{"formula": "ordered PbZr0.5Hf0.5O3", "sg": "R3m", "xc": "r²SCAN-L", "average volume per atom [Å^3/atom]": 15}
{"formula": "Cs2PuBr3Cl3", "sg": "P1", "xc": "PET-OMat-S (machine-learned potential)", "average volume per atom [Å^3/atom]": 38}